D023 MgAg₃(1 0 0) slab, 4.1 Å film by DFT (r2SCAN) -> calculated band gap 0.0 eV
rhombohedral IrPt₂AgO₆ [R3] by DFT (r2SCAN) (remark: doubtful: the gap is so narrow that the bands may be crossed or inverted) -> calculated band gap 0.1 eV
tetragonal HfZr₂TiSi₄O₁₆ [P4̄m2] by MN15-L -> calculated band gap 3.5 eV
tetragonal FrNa₂AsS₄(1 0 0) slab [I4̄2m], 7.2 Å film by HISS -> calculated band gap 3.9 eV
monoclinic Sn₂Ge₃Si [Cm] by hybrid DFT (HSE06) -> calculated band gap 0.5 eV
monoclinic Zr₂TiRuN₄(0 1 0) slab [P2₁/m], 8.0 Å film by EV93 -> calculated band gap 0.0 eV
Zr₂PtGe, (010)-oriented film, about 8 Å thick (on the ordered crystal's own axes), with Pd for the outermost Pt by DFT (r2SCAN) -> calculated band gap 0.0 eV
In3Ga2P2As3 [Cm], (010) surface, 8.2 Å film by HISS -> calculated band gap 2.0 eV
NaLiZnO2 [C2/m], (100) surface, 15.8 Å film by DFT (PBEsol) -> calculated band gap 1.8 eV
monoclinic ThPo₂Br₂(0 0 1) slab [C2/m], 6.7 Å film by DFT (r2SCAN) -> calculated band gap 1.3 eV
CsTiSeS2 [P-1], (110) surface, 13.7 Å film by HSEsol -> calculated band gap 1.1 eV
tetragonal La₂Cr₂CSi₂(1 0 0) slab [I4/mmm], 6.0 Å film by hybrid DFT (HSE06) -> calculated band gap 0.0 eV
triclinic CsHS₂O₇ [P1̄] by hybrid DFT (HSE06) -> calculated band gap 7.4 eV
monoclinic AuCuF₆(0 1 0) slab [P2₁/c], 5.5 Å film by HISS -> calculated band gap 2.4 eV
orthorhombic InGa₂P₂Sb(0 1 0) slab [Imm2], 6.2 Å film by DFT-LDA -> calculated band gap 0.0 eV
monoclinic CaAs₂(0 1 0) slab [P2₁/m], 3.8 Å film by SCAN -> calculated band gap 0.0 eV
tetragonal BaCuGe₃ [I4mm] by DFT (PBEsol) -> calculated band gap 0.0 eV
tetragonal HfTa₂N(1 0 0) slab [P4/nmm], 9.8 Å film by hybrid DFT (HSE06) -> calculated band gap 0.0 eV
Ag2GaAl4 [R-3m], (11-20) surface, 6.0 Å film by hybrid DFT (HSE06) -> calculated band gap 0.0 eV
monoclinic YScTe₃(0 1 0) slab [P2₁/m], 4.2 Å film by optPBE-vdW -> calculated band gap 1.3 eV
trigonal AgInP₂Se₆ [P3̄1c] by GW (G0W0 from r2SCAN) -> calculated band gap 1.6 eV
tetragonal LaYAgCu(1 1 0) slab [P4mm], 10.0 Å film by hybrid DFT (HSE06) -> calculated band gap 0.0 eV
cubic TiRu₂Ge [Fm3̄m] by hybrid DFT (HSE06) -> calculated band gap 0.7 eV
orthorhombic Hg₃STe₂(0 1 0) slab [Cmc2₁], 11.5 Å film by HISS -> calculated band gap 1.4 eV
tetragonal Ti₅Sb₃(1 0 1) slab [I4/mcm], 4.8 Å film by DFT-LDA -> calculated band gap 0.0 eV
Cd3S2Te [P3m1], (11-20) surface, 6.4 Å film by hybrid DFT (HSE06) -> calculated band gap 2.4 eV
triclinic Pt₄Sn₃GeSe₄ [P1] by r2SCAN0 -> calculated band gap 1.5 eV
GaAlS2Se [Cm] by hybrid DFT (HSE06) -> calculated band gap 2.9 eV
rhombohedral CaHfO₃(112̄0) slab [R3̄], 5.5 Å film by DFT (PBEsol) -> calculated band gap 3.8 eV
orthorhombic ScLuS₃ [Pnma] by HSE12s -> calculated band gap 2.7 eV
hexagonal CaIn₂Bi₂(0001) slab [P6₃/mmc], 9.2 Å film by hybrid DFT (HSE06) -> calculated band gap 0.0 eV
Ra2TeH2 [I4/mmm] by DFT (r2SCAN) -> calculated band gap 2.2 eV